c-zirconium(IV) nitride; r2SCAN+rVV10; total magnetic moment per atom: 0.00 μ_B/atom
C15 Pt2Sr; r2SCAN meta-GGA; total magnetic moment per atom: 0.00 μ_B/atom
GaGe14VO32 (space group Cmmm); r2SCAN+rVV10; total magnetic moment per atom: 0.00 μ_B/atom
NiHoSb (space group F-43m, #216); r2SCAN meta-GGA (remark: 4f moments left out); total magnetic moment per atom: 0.00 μ_B/atom
PdTl2Cl3F (space group Amm2, #38); r2SCAN+rVV10; total magnetic moment per atom: 0.00 μ_B/atom
BiTiLi (space group P4/nmm, #129); r2SCAN+rVV10; total magnetic moment per atom: 0.00 μ_B/atom
Ga2Fe (space group Fddd, #70); r2SCAN meta-GGA; total magnetic moment per atom: 0.00 μ_B/atom
AlInI4 (space group I-4, #82); r2SCAN+rVV10; total magnetic moment per atom: 0.00 μ_B/atom
Th2KC2Te2 (space group C2/m, #12); r2SCAN+rVV10; total magnetic moment per atom: 0.00 μ_B/atom
Al6Fe (space group Cmcm, #63); r2SCAN meta-GGA; total magnetic moment per atom: 0.00 μ_B/atom
AuTbGe (space group P6_3mc, #186); r2SCAN meta-GGA (remark: 4f moments left out); total magnetic moment per atom: 0.00 μ_B/atom
arsenopyrite-type FeSbS; DFT (PBEsol); total magnetic moment per atom: 0.00 μ_B/atom